DFT results

According to HSE, Tc_{Si} in silicon (charge 0, spin 1/2, about D2d symmetry, nucleus: Tc with 4 Si at 2.37 Å, part of the defect and with the most spin) (remark: transition-metal guests' couplings missed their lab check; the orbital term is left out, and may be large) has an isotropic ⁹⁹Tc hyperfine coupling a of -159 MHz and an axial ⁹⁹Tc hyperfine coupling b (A∥ = a + 2b) of 91.6 MHz. At the B2GP-PLYP-D3(BJ)//ωB97X-D3(BJ) level, gaseous Ir(CO)2(NO) (name: dicarbonyl(nitrosyl)iridium) (remark: not checked against measurements) shows an adiabatic ionization energy of 8.89 eV. According to PBEsol on HSE06 geometries, the (Li_{Zn} + N_{O}) complex in IGZO in P2/m (Ga and Zn ordered in rows, charge -1, spin 1/2, on the O site with 2 Ga and 2 Zn at a mean 2.03 Å, about Cs symmetry, nucleus: In with 6 O at 2.15 to 2.22 Å, 3.14 Å from the atom with the most spin) (remark: the isotropic part lacks core polarization) has an isotropic ¹¹⁵In hyperfine coupling a of -28.5 MHz and an axial ¹¹⁵In hyperfine coupling b (A∥ = a + 2b) of -0.24 MHz. At the transition-state theory on r2SCAN+rVV10 level, the reaction Ti-O + H2 → Ti-H + H-O of one molecule with one Ti-O bond in TiO₂ (amorphous) (one representative bond, d(Ti–O) = 1.92 Å, forming ∠Ti–O–Ti = 102° and 160°, attacked Ti bound to 6 O, leaving O to 3 Ti) (remark: not checked against measurements; a learned potential made the glass; reducing the cations instead may be far more favourable; the attacked bond doesn't fully break; no tunnelling or back reaction) shows a log10 of the prefactor in s⁻¹ (including the zero-point term, 25 °C) of 12.5, a log10 of the prefactor in s⁻¹ (including the zero-point term, 400 °C) of 12.3 and a log10 of the prefactor in s⁻¹ (including the zero-point term, 900 °C) of 12.1.